Compound & Space group & Case & Method & Remark & Result \\
\hline
BiGaIr2S6 & #11 & small hole polaron & r2SCAN & no self-trapped carrier was found & self-trapping energy 0.00 eV \\
AgInTe2 & I-42d & self-trapped hole & r2SCAN+rVV10 & no self-trapped carrier was found & self-trapping energy 0.00 eV \\
Y$_3$O$_4$Br & Cmcm & hole trapped by its own lattice distortion & r2SCAN & - & self-trapping energy 0.57 eV; height of the level above the top of the valence band 1.55 eV; structural distortion energy ΔE$_{dist}$ 0.98 eV; activation energy for hopping 0.23 eV \\
Cu$_2$TiSe$_3$ & C2/m & excess electron self-trapped as a small polaron & r2SCAN & no self-trapped carrier was found & self-trapping energy 0.00 eV \\
C$_6$H$_3$N$_2$SBr & P$\bar{1}$ & excess electron self-trapped as a small polaron & r2SCAN+rVV10 & the carrier may be free & self-trapping energy 0.05 eV; energy level below the conduction band minimum 0.18 eV; structural distortion energy ΔE$_{dist}$ 0.13 eV \\
Y$_6$MoO$_{12}$ & R$\bar{3}$ & hole trapped by its own lattice distortion & r2SCAN & - & self-trapping energy 0.74 eV; height of the level above the top of the valence band 1.93 eV; structural distortion energy ΔE$_{dist}$ 1.19 eV \\
Ba(N$_3$)$_2$ (barium diazide) & P2$_1$/m & hole trapped by its own lattice distortion & r2SCAN & - & self-trapping energy 0.73 eV; height of the level above the top of the valence band 1.95 eV; structural distortion energy ΔE$_{dist}$ 1.22 eV; activation energy for hopping 0.11 eV \\
Sc6MoO12 & R-3 & self-trapped electron & r2SCAN & - & self-trapping energy 0.73 eV; energy level below the conduction band minimum 1.55 eV; structural distortion energy ΔE$_{dist}$ 0.82 eV \\